rVV10 predicts that TiTe3 (Cmcm) has a ΔEf of -0.43 eV/atom.